DFT results

[ωB97M-V/SMD//B3LYP-D4] tin silicate model compound Si(OH)3-OSn(OH)3 undergoing H3PO4-facilitated Si–O hydrolysis in water, 3 extra explicit H2O, [etchant] = 1 M, associative pathway (remark: this method missed its lab check; includes the metal's uptake of water; the metal may hold too few waters; forms with a further bridge, which can be much lower, were left out): relative electronic energy of TS3 (H transfer, separated reactants set to zero) = -80.2 kJ mol⁻¹